{"formula": "GaN(0001), with OH on three in four of the top Ga atoms and H2O on the rest, after adsorbing 3.8 HCl per nm²", "case": "1.05 nm² cell", "xc": "r2SCAN+rVV10", "remark": "a rebuilt layer, which a real surface needn't reach; from a provisional projection; the polar slab has an unscreened field; the starting surface has a lower form", "⟨ICOHP⟩ of Cl–Ga bonds, added Cl bound to 1 Ga [eV]": -6.71, "average Cl–Ga ICOBI of added Cl atoms coordinated to 1 Ga": 0.84}